First-principles data

Within r2SCAN meta-GGA, BaTiO3 in P4mm (tetragonal perovskite cell, (011) plane sheared in [100], only that shear stress nonzero) (remark: in r2SCAN the structure is unstable, or nearly so, even before it's strained) is found to have a strain normal to the shear plane at 1.4% shear strain of -0.4 %, a strain normal to the shear plane at 1.92% shear strain of -0.3 %, a strain normal to the shear plane at 2.4% shear strain of -0.3 %, a strain normal to the shear plane at 3.5% shear strain of -0.2 %, a strain normal to the shear plane at 7% shear strain of 0.2 % and a strain normal to the shear plane at 10.5% shear strain of 1.3 %.